| Compound | System | Theory | Ni-O bond length of the newly formed bond in the product [Å] |
|---|---|---|---|
| hydroxyl-terminated α-Al₂O₃(0001), 15.3 bridging OH per nm² | reaction Ni(CO)4 → Ni(CO)3* + CO (neutral ligand's displacement), 1.37 nm² supercell | r²SCAN+rVV10 | 2.12 |